First-principles data

With DFT-HSE06, we obtain for near-interfacial interstitial C in a stack of nitrided SiO2 on the polar faces of 4H-SiC (0.6 Å into the amorphous SiO2 from interface 2, the C face, (000-1), of 4H-SiC against nitrided SiO2, bonded to 1 N + 1 O + 1 Si at charge +2, bonded to 1 N + 1 O + 2 Si at charge -2) (remark: one site in one model; shallow levels aren't counted; includes a wider rearrangement of the stack) a stable charge with the Fermi level at the VBM of 4H-SiC of 0.00 e and a stable charge with the Fermi level at the CBM of 4H-SiC of -1 e.